{"compound": "low-density amorphous InGaZnO4 (5.53 g/cm³)", "system": "O atom (bonded to 2 In and 1 Ga at 1.89 to 2.16 Å), defect-free, melt-quenched sample 7", "method": "HSE06 on r²SCAN geometries", "remark": "such values missed their lab check; a learned potential made the glass", "¹⁷O NMR quadrupolar coupling parameter C_Q [MHz]": 5.73}